Simulation summary

5-atom Mn nucleus on an Ag(111) substrate (most stable 3D or vertical isomer) was studied in r2SCAN+rVV10, where its shortest Mn-Mn distance within the cluster equals 2.55 Å, its shortest distance to a surface Ag atom equals 2.67 Å, its net Bader charge on the cluster equals 1.47 e, its net Hirshfeld spin moment on the cluster equals 4.8 μB and its adhesion energy against the free cluster frozen in this shape (positive if bound) equals 6.49 eV.